Computed values

HSE06 on r2SCAN geometries gives an O atom (bonded to 4 In at 2.14 to 2.37 Å) in amorphous ternary oxide containing indium and gallium in a mole ratio of 3 to 1 (quenched sample no. 6, free of defects) (remark: such values missed their lab check; a learned potential made the glass) a ¹⁷O C_Q of 2.32 MHz.

r2SCAN gives an O atom (bonded to 4 In; 2.78 Å from the defect) at interstitial H (charge -1; as H on metal; nearest metals Ga at 1.7 Å, In at 1.9 Å, In at 2.9 Å, In at 3.2 Å and Ga at 3.6 Å) in amorphous ternary oxide containing indium and gallium in a mole ratio of 2 to 1 (remark: such values missed their lab check; a learned potential made the glass; usually not the lowest form at this charge) a ¹⁷O C_Q of 2.22 MHz and an electric field gradient asymmetry parameter of 0.20.

r2SCAN gives an O atom (bonded to 2 In and 1 Zn; 3.59 Å from the defect) at an O vacancy with one H 2.6 Å away (charge -1; as H on metal; the missing O was bonded to 2 In and 2 Zn; the metals nearest to the vacant site are In at 1.6 Å, In at 2.0 Å, Zn at 2.2 Å, Zn at 2.3 Å and Ga at 3.4 Å) in a-InGaZnO4 (low density, 5.24 g/cc) (remark: such values missed their lab check; a learned potential made the glass; metals trap two of the electrons, and in HSE06 such forms are almost never as stable as charge +1) a ¹⁷O C_Q of 4.73 MHz and an electric field gradient asymmetry parameter of 0.56.

HSE06 on r2SCAN geometries gives an O atom (bonded to 3 Ga; 3.46 Å from the defect) at interstitial H (charge +1; as a hydroxyl; nearest metals Ga at 2.4 Å, Ga at 2.5 Å, Ga at 2.5 Å, Zn at 3.0 Å and Ga at 3.1 Å) in amorphous ternary oxide containing gallium and zinc in a mole ratio of 5 to 1 (remark: such values missed their lab check; a learned potential made the glass) a ¹⁷O C_Q of 6.53 MHz.

LAK on r2SCAN geometries gives an O atom (neighbours Ga at 1.84 Å (which has 4 O), Zn at 1.90 Å (4 O), Zn at 1.91 Å (4 O); 3.25 Å from the defect) at an O vacancy (charge 0; the missing O was bonded to 2 In and 1 Ga; nearest metals In at 1.3 Å, In at 1.8 Å, Ga at 2.9 Å, Zn at 3.3 Å and Zn at 3.5 Å) in amorphous indium gallium zinc oxide with an atomic ratio of In:Ga:Zn = 1:3:2 (remark: such values missed their lab check; a learned potential made the glass) a ¹⁷O C_Q of 3.44 MHz and an electric field gradient asymmetry parameter of 0.64.

LAK on r2SCAN geometries predicts that an O atom (bonded to 2 In and 2 Zn; 3.41 Å from the defect) at an O vacancy holding one H (charge -1; as H on metal; the missing O was bonded to 2 In and 2 Zn; nearest metals In at 1.6 Å, In at 2.0 Å, Zn at 2.1 Å, Zn at 3.2 Å and Zn at 3.5 Å) in amorphous In-Ga-Zn oxide (In:Ga:Zn = 5:1:3) (remark: such values missed their lab check; a learned potential made the glass; metals trap two of the electrons, and in HSE06 such forms are almost never as stable as charge +1) has a ¹⁷O C_Q of 2.60 MHz.

LAK on r2SCAN geometries predicts that an O atom (bonded to 3 In and 1 Zn; 2.84 Å from the defect) at interstitial H (charge -1; as a hydroxyl; nearest metals In at 2.5 Å, Zn at 2.5 Å, In at 2.6 Å, In at 2.7 Å and In at 3.0 Å) in amorphous In-Zn oxide (In:Zn = 2:1) (remark: such values missed their lab check; a learned potential made the glass; it may ionize in a larger cell; metals trap two of the electrons, and in HSE06 such forms are almost never as stable as charge +1) has a ¹⁷O C_Q of 3.62 MHz.

HSE06 on r2SCAN geometries predicts that an O atom (bonded to 1 In and 2 Ga; 3.49 Å from the defect) at an O vacancy (charge 0; the missing O was bonded to 3 Ga; nearest metals Ga at 1.4 Å, Ga at 1.7 Å, Ga at 2.4 Å, Ga at 3.5 Å and In at 3.6 Å) in amorphous indium gallium zinc oxide with an atomic ratio of In:Ga:Zn = 1:4:1 (remark: such values missed their lab check; a learned potential made the glass) has a ¹⁷O C_Q of 4.19 MHz.

r2SCAN predicts that an O atom (bonded to 1 Ga and 3 Zn; 2.91 Å from the defect) (the lower in coupling of 2 such) at interstitial H (charge -1; as a hydroxyl; nearest metals Ga at 2.2 Å, Ga at 2.5 Å, Zn at 2.6 Å, Zn at 2.6 Å and Zn at 2.9 Å) in amorphous ternary oxide containing gallium and zinc in a mole ratio of 1 to 5 (remark: such values missed their lab check; a learned potential made the glass; it may ionize in a larger cell; metals trap two of the electrons, and in HSE06 such forms are almost never as stable as charge +1) has a ¹⁷O C_Q of -3.72 MHz and an electric field gradient asymmetry parameter of 0.31.

r2SCAN predicts that an O atom (bonded to 1 In and 2 Ga; 2.98 Å from the defect) at an O vacancy holding one H (charge +1; as H on metal; the missing O was bonded to 1 In and 2 Ga; nearest metals Ga at 1.7 Å, Ga at 2.2 Å, In at 2.3 Å, In at 3.0 Å and Zn at 3.4 Å) in amorphous indium gallium zinc oxide with an atomic ratio of In:Ga:Zn = 2:1:1 (remark: such values missed their lab check; a learned potential made the glass) has a ¹⁷O C_Q of -4.63 MHz and an electric field gradient asymmetry parameter of 0.34.

LAK on r2SCAN geometries gives an O atom (bonded to 3 In and 1 Zn; 2.71 Å from the defect) at an O vacancy holding two H (charge +2; as one H on metal and a hydroxyl; the missing O was bonded to 1 In and 3 Zn; nearest metals Zn at 1.7 Å, In at 1.9 Å, Zn at 2.2 Å, Zn at 2.7 Å and In at 3.3 Å) in amorphous ternary oxide containing indium and zinc in a mole ratio of 1 to 2 (remark: such values missed their lab check; a learned potential made the glass; the sign means little, as η is near 1) a ¹⁷O C_Q of -2.51 MHz.

LAK on r2SCAN geometries predicts that an O atom (bonded to 1 In and 2 Ga; 3.99 Å from the defect) at interstitial H (charge -1; as H on metal; nearest metals Ga at 1.5 Å, Ga at 2.6 Å, Ga at 2.7 Å, In at 2.8 Å and Ga at 3.1 Å) in amorphous ternary oxide containing indium and gallium in a mole ratio of 1 to 5 (remark: such values missed their lab check; a learned potential made the glass; usually not the lowest form at this charge; includes a lasting rearrangement of the glass; the sign means little, as η is near 1) has a ¹⁷O C_Q of 2.67 MHz.

LAK on r2SCAN geometries predicts that an O atom (bonded to 1 Ga and 3 Zn; 2.95 Å from the defect) at an O vacancy holding two H (charge +2; as one H on metal and a hydroxyl; the missing O was bonded to 1 Ga and 3 Zn; nearest metals Ga at 1.7 Å, Zn at 2.3 Å, Zn at 2.8 Å, Zn at 3.0 Å and Zn at 3.4 Å) in amorphous ternary oxide containing gallium and zinc in a mole ratio of 1 to 2 (remark: such values missed their lab check; a learned potential made the glass) has a ¹⁷O C_Q of -3.70 MHz.

LAK on r2SCAN geometries gives an O atom (bonded to 3 In and 1 Ga; to 4 In without the defect; 3.62 Å from the defect) at interstitial H (charge +1; as a hydroxyl; nearest metals In at 2.8 Å, Zn at 2.8 Å, In at 2.9 Å, Ga at 3.4 Å and In at 3.7 Å) in amorphous indium gallium zinc oxide with an atomic ratio of In:Ga:Zn = 10:1:1 (remark: such values missed their lab check; a learned potential made the glass; includes a lasting rearrangement of the glass) a ¹⁷O C_Q of -3.49 MHz.

HSE06 on r2SCAN geometries gives an O atom (bonded to 1 Ga and 2 Zn; 3.17 Å from the defect) at an O vacancy (charge +2; the missing O was bonded to 4 Zn; nearest metals Zn at 1.8 Å, Zn at 2.1 Å, Zn at 2.4 Å, Zn at 2.5 Å and Ga at 3.0 Å) in amorphous ternary oxide containing gallium and zinc in a mole ratio of 1 to 1 (remark: such values missed their lab check; a learned potential made the glass) a ¹⁷O C_Q of 4.98 MHz.

r2SCAN gives an O atom (bonded to 2 Ga; 2.85 Å from the defect) at interstitial H (charge -1; as H on metal; nearest metals Ga at 1.5 Å, In at 2.7 Å, Ga at 2.8 Å, Ga at 3.5 Å and Ga at 3.6 Å) in amorphous ternary oxide containing indium and gallium in a mole ratio of 1 to 2 (remark: such values missed their lab check; a learned potential made the glass; usually not the lowest form at this charge; includes a lasting rearrangement of the glass; the sign means little, as η is near 1) a ¹⁷O C_Q of 4.96 MHz and an electric field gradient asymmetry parameter of 0.90.